DFT results

| Compound | Space group | System | Theory | Remark | Result |
|---|---|---|---|---|---|
| Zr2PdAl | - | slab model of the (110) surface, ~11 Å thick, outermost Al replaced by Si | r2SCAN meta-GGA | - | density of states N(E) averaged over approximately EF ± 0.2 eV 0.742 states/eV per atom |
| Pd2AuAgSn4 | No. 164 | C_i^{0}, 32-atom cell, chemical potentials of the pure elements | r2SCAN+SOC | doubtful: it includes the strain energy of another functional's geometry | ΔEf 3.8 eV |
| Sc5AuAl4 | No. 123 | - | HSE06 hybrid DFT | doubtful: it includes the strain energy of another functional's geometry | heat of formation -0.6 eV atom⁻¹ |
| MoAl5 | No. 167 | Bi_Mo, 1 out of 8 | PET-MAD-S 1.6 (machine-learned potential) | - | substitutional energy 4.7 eV |
| Sn2Ge3 | Cm | neutral Sn vacancy (site 4 of 4), 30-atom cell | HISS | - | density of states N(E) averaged over approximately EF ± 0.4 eV 0.173 states/eV per atom |
| Cu3AsS4 | No. 215 | - | r2SCAN+SOC | - | density of states N(E) averaged over approximately EF ± 0.4 eV 0.349 states/eV per atom |
| K4ThO4 (010) | No. 12 | thickness t = 5.6 Å | HSE06 hybrid DFT | - | surface energy 0.7 J m-2 |
| Y6As2Sb3Bi | No. 2 | Se_Sb (site 2 of 2), 1 out of 12 | r2SCAN meta-GGA | - | density of states N(E) averaged over approximately EF ± 0.4 eV 0.130 states/eV per atom |
| Ir3Ga2Al | No. 123 | - | MS1 | - | density of states N(E) averaged over approximately EF ± 0.2 eV 0.379 states/eV per atom |
| RuRh4Pt7 | No. 164 | - | PET-OMAD-S (machine-learned potential) | - | heat of formation 0.0 eV atom⁻¹ |
| hexagonal-diamond germanium | No. 194 | Co_Ge, 1 out of 48 | DFT (PBEsol) | doubtful | substitutional energy 1.3 eV |
| WAl5 | No. 182 | Ta_W, 1 out of 6 | HSE06 hybrid DFT | - | substitutional energy -0.4 eV |